First-principles data

At the r2SCAN+rVV10 level, the reaction Zr(C2H5)4* → Zr vacancy + Zr(C2H5)4(g) at a top Zr atom (originally bonded to 6 F) on (100) face of β-ZrF4 (1.54 nm^2 surface supercell) (remark: not checked against measurements) shows an etch product desorption energy of 1.09 eV.
According to r2SCAN with HSE06 band edges, oxygen in an interstitial position (O_i) in CaF2 (No. 225) (remark: a lower state may be missing; the guest may have taken a host atom's site) has a zero-phonon line for hole capture in charge state -2 of 5.06 eV, a reorganization energy for hole capture by the q = -2 defect of 1.62 eV, an average phonon energy for hole capture in charge state -2 of 42 meV, a lower bound on the Huang–Rhys factor S for hole capture in charge state -2 of 38.9, a classical hole capture barrier from the configuration coordinate diagram (initial charge -2) of 1.82 eV and a full width at half maximum of the emission band at 300 K for hole capture at charge -2 of 0.75 eV.
At the ωB97M-V//ωB97X-D3(BJ) level, the gas-phase EI fragmentation pathway SnH3(OH) + e⁻ → SnH2(OH) + H⁺ + 2e⁻ (remark: not checked against measurements) shows a minimum energy thermochemically required for the reaction at 0 K of 16.59 eV.
At the HSE06 hybrid DFT level, iridium in an interstitial position (Ir_i) in quartz (O2Si) (No. 154) (spin magnetic moments of 1 and 0 μB in charge states 0 and -1, respectively) shows a total mass-weighted distortion ΔQ (0/-1) of 6.21 amu^½ Å and a maximum atomic displacement between charge states 0 and -1 of 0.35 Å.
At the PBEsol on HSE06 geometries level, Cu on Zn's site next to a vacancy of Zn in wurtzite ZnO (P63mc) (charge 0, spin 3/2, about C1 symmetry, nucleus: Zn with 4 O at 1.94 to 2.01 Å, 3.18 Å from the atom with the most spin) (remark: another electronic state than HSE06's; sensitive to the k-mesh; the isotropic part lacks core polarization) shows an isotropic part of the zinc-67 hyperfine coupling of -5.21 MHz and a b(⁶⁷Zn) (hyperfine convention A∥ = a + 2b) of 0.96 MHz.
According to rev-vdW-DF2, the elementary step Ti(CH3CH(CH2)CH3)Cl3* → Ti(CH3C(CH2)CH3)Cl3* + H* over Al3Ti(110) with Al termination (remark: further bonds break past the saddle) has a transition-state C–H bond length for the bond being broken of 1.51 Å, an abs(ν_imag) at the TS, rigid slab of 510 1/cm, a transition-state net Bader charge of the adsorbate of -1.49 e and a ZPVE correction to the forward barrier height of -0.13 eV.
At the r2SCAN meta-GGA level, an ordered alloy with C on 1 of 8 Si sites in Si (No. 227) (Si7C (P-43m), uncharged cell, stretched in the [111] direction with all other strains free to relax) shows a volumetric strain at a tensile strain of 12.5% of 9.2 %, a volumetric strain at a tensile strain of 13.1% of 9.8 %, a volumetric strain at a tensile strain of 13.8% of 10.4 % and a volumetric strain at a tensile strain of 15% of 11.8 %.
According to scalar-relativistic CCSD(T), a neutral O atom interacting with a neutral Tc atom in vacuum (collision treated classically, repulsive wall only, lowest state found, as a function of relative translational energy) (remark: not checked against measurements) has a momentum transfer cross-section σmt at a collision energy of 100 eV of 2.45 Å², a momentum transfer cross-section σmt at a collision energy of 300 eV of 1.55 Å² and a momentum transfer cross-section σmt at a collision energy of 1000 eV of 0.803 Å².
At the ωB97X-D3(BJ) level, the pre-reaction complex for the gas-phase reaction MoOCl4 + Si(OCH3)(OSiH3)3 → MoO(OSi(OSiH3)3)Cl3 + CH3Cl (singlet; second reactant: a molecular model of a methoxy group; surface modeled: silica) shows a molar entropy at 298 K and 1 bar referenced to the isolated reactants of -212.7 J/(mol K) and a Hirshfeld partial charge summed over the first reactant's atoms of 0.05 e.
At the harmonic transition-state theory on r2SCAN+rVV10//rev-vdW-DF2 level, the reaction Ru(C2H5)Cp(CO)* → Ru(C2H5)(CO)* + (Cp)* on Ru(10-15) (remark: the same calculation in rev-vdW-DF2 missed its lab check on barriers; the barrier may be too low, as DFT didn't follow the whole path; the barrier may be far too high, as the path may not begin at the reactant's lowest pose) shows a log10 kf(200 °C) in s⁻¹ of 7.2, a log10 kf(300 °C) in s⁻¹ of 8.2, a log10 kf(400 °C) in s⁻¹ of 8.9 and a base-10 logarithm of the per-site reverse rate constant in s⁻¹ at 300 °C and unit coverages of 3.9.
At the transition-state theory on optB88-vdW//r2SCAN+rVV10 level, the reaction MoOF4 → MoOF3* + F* on clean Cu(111) (lateral cell area 0.88 nm², under 10 Pa of gas) (remark: r2SCAN+rVV10 missed its lab check on sticking probabilities; the product can fall back, so it assumes a further step that takes 1 s; the saddle may be that of another motion) shows a log10 of net reaction events per site per second at 150 °C, disregarding competing reactions of -11.8, a log10 of net reaction events per site per second at 250 °C, disregarding competing reactions of -11.9, a log10 of net reaction events per site per second at 350 °C, disregarding competing reactions of -11.9 and a log10 of net reaction events per site per second at 450 °C, disregarding competing reactions of -11.9.
According to r2SCAN with semicore states, an In atom (bonded to 6 O at 2.05 to 2.64 Å) in amorphous In-Ga-Zn oxide (In:Ga:Zn = 4:1:1) (defect-free, quenched sample 4) (remark: such values missed their lab check, which had only other elements; a learned potential made the glass) has a ¹¹⁵In quadrupolar coupling constant C_Q of 267 MHz.
According to HSE06 on r2SCAN geometries (VASP), N on P's site at the intrinsic stacking fault on (111) in AlP (No. 216) (net charge 0, measured from its energy on the bulk site) (remark: not checked against measurements) has an E_site (hexagonal stacking, 0.4 Å from the fault midplane toward the anion face) of -0.010 eV and an E_seg (hexagonal stacking, 2.8 Å from the fault midplane toward the cation face) of -0.022 eV.
At the RPBE//rev-vdW-DF2 level, Al/Co-terminated CoAl(110) with adsorbed CH2CH (remark: the same calculation in rev-vdW-DF2 missed its lab check) shows an E_f (vs. CH4(g), H2(g)) of 2.25 eV.
At the r2SCAN meta-GGA level, an O atom (bonded to 1 Ga and 3 Zn; 2.68 Å from the defect) at an O vacancy holding two H (charge 0; as two H on metals; the missing O was bonded to 2 Ga and 1 Zn; nearest metals Zn at 1.9 Å, Ga at 1.9 Å, Ga at 2.1 Å, Ga at 3.0 Å and Ga at 3.1 Å) in amorphous phase of In-Ga-Zn-O with 1:1:4 cation stoichiometry (remark: not checked against measurements; a learned potential made the glass; includes a lasting rearrangement of the glass; with the core hole its sign may differ) shows an initial-state contribution to the O 1s binding energy shift from the average over O atoms in the defect-free film of 0.20 eV and an initial-state O 1s core-level shift (CLS) from the same atom's binding energy in the pristine structure of -0.09 eV.
At the r2SCAN meta-GGA level, one F atom replacing one O atom in a-Ga2O3 (charge -1, as a fluoride ion, with two electrons trapped near it, with F bonded to Ga at 1.80 Å) (remark: a learned potential made the glass; the ion has left its site, so it's more like an interstitial near a neutral vacancy) shows a largest harmonic vibrational wavenumber with only the defect atoms free to move of 528 1/cm and a Bader charge on that F atom of -0.78 e.